DFT results

Task: estimate the r2SCAN meta-GGA result for a magnesium atom occupying an indium lattice site in B2 RhIn (1 in every 16 substituted).
Answer: substitution energy E_sub -0.71 eV

Q: What does PET-MAD-S 1.6 (machine-learned potential) give for the (100) surface plane of Pt2GeSi2 in P21/m (11.9 Å slab)?
A: The surface formation energy is 1.06 J/m2.

Q: What does r2SCAN meta-GGA give for the (100) surface plane of Pb4SnSe5 in C2/m (6.2 Å slab)?
A: The VBM depth below vacuum is 4.49 eV.

Q: What does MS-PBEl give for Cu3Al5 in C2/m (remark: doubtful: it includes the strain energy of another functional's geometry)?
A: The E_f is -0.14 eV per atom.

Q: What does r2SCAN+SOC give for the (010) surface plane of Sc5TiAs6 in C2/m (5.7 Å slab)?
A: The vacuum work function is 3.81 eV.

Task: estimate the r2SCAN meta-GGA result for a neutral Rh-on-Pd antisite in RhPdCuAl in F-43m (32-atom cell, from the pure elements).
Answer: E_f 0.30 eV

Task: estimate the DFT (PBEsol) result for the (110) surface plane of Ti2V2Ir in I4/mmm (6.4 Å slab).
Answer: mean density of states in a window of roughly ±0.2 eV centred on E_F 1.167 states/eV per atom

Task: estimate the HSE06 hybrid DFT result for the (11-20) surface plane of HfTiAsP in P-3m1 (3.6 Å slab).
Answer: calculated bandgap energy 0.00 eV

Task: estimate the CHGNet 0.3.0 (machine-learned potential) result for the (001) surface plane of CeSI in Pbca (7.4 Å slab).
Answer: surface formation energy 0.28 J/m2

Task: estimate the HSE06 hybrid DFT result for a neutral vacancy on the arsenic sublattice (site 1 of 4) in Al3As2Sb in P1 (24-atom supercell, referenced to the pure elements) (remark: doubtful: it includes the strain energy of another functional's geometry).
Answer: E_f 4.23 eV

Q: What does HSE06 hybrid DFT give for Ge substituting for Bi in LaYBi2 in R-3m (1 in 14)?
A: The substitution energy E_sub is 1.04 eV.

Task: estimate the r2SCAN meta-GGA result for a neutral vacancy on the oxygen sublattice in Ca3RhFeO6 in R-3c (cell size N_atoms = 44).
Answer: cell spin magnetic moment 20 μ_B and largest single-site spin moment (m_max) 3.935 μ_B